formula & system & method & remark & result \\
\hline
aqueous cleavage of the Hf-N bond of Hf(NH2)3-NHHf(NH2)3 (a cluster model of a nitrogen-rich nitride of Hf) by HF & plus 3 explicit H2O, etchant conc. 1 M, route beginning with attachment of the incoming group to the metal & PBE0-D3(BJ)/SMD//B3LYP-D4 & this method missed its lab check; the change with temperature is unreliable; the metal has fewer neighbors than in many solids, so may react far more easily than its film; the metal may hold too few waters; ωB97M-V's barriers on metals are below measured ones; forms with a further bridge, which can be much lower, were left out & lg(k/s⁻¹) per bond from Eyring theory at 80 °C and c(etchant) = 1 mol/L 6.4 \\
the aqueous oxidation of the Si-Si bond of Si(OH)-Si under the dimer of a nine-atom cage cut from Si(100) and capped with H (a cluster model of silicon) by peracetic acid & 3 further explicit waters, etchant at 1 mol/L, multistep oxidation & PBE0-D3(BJ)/SMD//B3LYP-D4 & this method missed its lab check; the change with temperature is unreliable & lg(k/s⁻¹) per bond from Eyring theory at 80 °C and c(etchant) = 1 mol/L 0.4 \\
Ge-Sn bond oxidation in GeSn (modeled as a GeF$_{3}$-SnH$_{3}$ cluster) by peracetic acid (PAA) in aqueous solution & extra explicit H2O: 3, etchant: 1 mol/L, reaction type: multistep oxidation & LC-ωPBE-D3(BJ)/SMD//B3LYP-D4 & this method missed its lab check; the change with temperature is unreliable & lg(k/s⁻¹) per bond from Eyring theory at 80 °C and c(etchant) = 1 mol/L -4.5 \\
F⁻-assisted aqueous reaction Si(OH)$_{3}$-NH$_{2}$ + H2O (Si–N cleavage, silicon nitride cluster model) & with 3 extra explicit water molecules and 1 M etchant, via an associative route & r2SCAN-D4/SMD//B3LYP-D4 & this method missed its lab check; the change with temperature is unreliable; a lower path may exist; ωB97M-V's Si-N barriers are far below those from measured etch rates & lg(k/s⁻¹) per bond from Eyring theory at 80 °C and c(etchant) = 1 mol/L 4.1 \\
F⁻-induced Si–N bond scission in Si(NH$_{2}$)$_{3}$-NHSiH$_{3}$ (a cluster representing silicon nitride) in water & with 3 extra explicit water molecules and 1 M etchant, via an associative route & DLPNO-CCSD(T)/CBS//B3LYP-D4 plus ωB97M-V/SMD solvation & this method missed its lab check; the change with temperature is unreliable; ωB97M-V's Si-N barriers are far below those from measured etch rates & lg(k/s⁻¹) per bond from Eyring theory at 80 °C and c(etchant) = 1 mol/L -2.5 \\
Si–N bond cleavage in the silicon nitride cluster model Si(NH$_{2}$)$_{2}$(OH)-NHSiH$_{3}$ by HF with acetic acid in aqueous solution & 3 extra explicit H2O, [preassociated etchant] = 1 M, associative mechanism & ωB97M-V/C-PCM//B3LYP-D4 & this method missed its lab check; the change with temperature is unreliable; probably overstates the barrier, as another protonated group would leave first; a lower path may exist; ωB97M-V's Si-N barriers are far below those from measured etch rates & log10 of the per-bond transition state theory rate in s⁻¹ at 80 °C with 1 M preformed etchant complex 1.3 \\
reaction of the OH⁻ ion with GeH$_{2}$(SiH$_{3}$)-H (a cluster model of SiGe) in water that breaks the Ge-H bond & with 3 extra water molecules treated explicitly, 1 mol L⁻¹ etchant, direct pathway involving no adduct & PBE0-D3(BJ)/SMD//B3LYP-D4 & this method missed its lab check; the change with temperature is unreliable; ωB97M-V's barriers for Ge and SiGe are far above those from measured etch rates & lg(k/s⁻¹) per bond from Eyring theory at 80 °C and c(etchant) = 1 mol/L -6.5 \\
H$_{3}$PO$_{4}$-assisted hydrolysis of the Si–N bond in the silicon nitride cluster model Si(NHSiH$_{3}$)F$_{2}$-NHSiH$_{3}$ in aqueous solution & with 3 extra explicit water molecules and 1 M etchant, via an associative route & PBE0-D3(BJ)/SMD//B3LYP-D4 & this method missed its lab check; the change with temperature is unreliable; ωB97M-V's Si-N barriers are far below those from measured etch rates & lg(k/s⁻¹) per bond from Eyring theory at 80 °C and c(etchant) = 1 mol/L 3.4; lg(k/s⁻¹) per bond from Eyring theory at 160 °C and c(etchant) = 1 mol/L 4.9 \\